{"formula": "AgZnCo2F8", "sg": "No. 65", "xc": "r2SCAN+U", "silver electric field gradient (Vzz) [×10²¹ V/m²]": 22.4, "EFG asymmetry parameter η at the Ag site": 0.24, "zinc electric field gradient (Vzz) [×10²¹ V/m²]": -0.71, "EFG asymmetry parameter η at the Zn site": 0.65, "size of the Zn NMR quadrupolar coupling CQ [MHz]": 2.09, "frequency of the uppermost Zn NQR line [MHz]": 0.585}
{"formula": "AgNi4Se8", "sg": "No. 216", "xc": "DFT-r2SCAN", "silver electric field gradient (Vzz) [×10²¹ V/m²]": 0.00, "nickel electric field gradient (Vzz) [×10²¹ V/m²]": -0.26, "EFG asymmetry parameter η at the Ni site": 0.00, "size of the Ni NMR quadrupolar coupling CQ [MHz]": 1.00, "frequency of the uppermost Ni NQR line [MHz]": 0.501}
{"formula": "ScHfRuRh", "sg": "No. 99", "xc": "DFT-r2SCAN", "scandium electric field gradient (Vzz) [×10²¹ V/m²]": 0.10, "EFG asymmetry parameter η at the Sc site": 0.00, "size of the Sc NMR quadrupolar coupling CQ [MHz]": 0.536, "frequency of the uppermost Sc NQR line [MHz]": 0.115, "hafnium electric field gradient (Vzz) [×10²¹ V/m²]": 2.90, "EFG asymmetry parameter η at the Hf site": 0.00}
{"formula": "Ag2ZnAl", "sg": "No. 25", "xc": "DFT-r2SCAN", "zinc electric field gradient (Vzz) [×10²¹ V/m²]": -2.58, "EFG asymmetry parameter η at the Zn site": 0.35, "size of the Zn NMR quadrupolar coupling CQ [MHz]": 7.63, "frequency of the uppermost Zn NQR line [MHz]": 2.24, "aluminum electric field gradient (Vzz) [×10²¹ V/m²]": -1.54, "EFG asymmetry parameter η at the Al site": 0.10}